Calculated properties

We ran r2SCAN on Cd5S2SeTe2 (R3m) and found that its hole mass (harmonic mean over directions) is 0.264 m_e.

We ran MN15-L on In$_{2}$AlP$_{2}$As (I$\bar{4}$m2, #119) and found that its hole mass (harmonic mean over directions) is 0.240 m_e.

When Ba$_{2}$SrZnS$_{4}$ (P2/m, #10) is calculated with PBEsol (remark: doubtful), the hole mass (harmonic mean over directions) is 0.510 m_e.

We ran LDA on Ba$_{3}$SSe$_{2}$ (P$\bar{3}$m1, #164) and found that its hole mass (harmonic mean over directions) is 0.447 m_e, its shear modulus (Hill average) is 25.63 GPa, its Young's modulus (Hill average) is 64.84 GPa, its elastic constant C11 is 78.25 GPa and its elastic constant C12 is 24.92 GPa.